Computed values

DFT (PBE) gives the (11-20) surface plane of ordered Mg0.5Cd0.5Te (R3m) (9.3 Å film) an ionisation energy of 5.58 eV. r2SCAN meta-GGA predicts that Cu incorporated on the Mg sublattice in B2 MgSc (1 in 16) has a DOS within ~0.4 eV of E_F of 0.978 states/eV per atom. optB88-vdW gives LuInTa2O8 (P2) a mean atomic volume of 12.5 Å³ per atom. r2SCAN meta-GGA predicts that Ba3NAs (Pm-3m) has a mean atomic volume of 31.7 Å³ per atom.